Calculated properties

Zr2Nb2C3 (C2/m, No. 12) by linear response in r2SCAN -> total EPC strength 0.30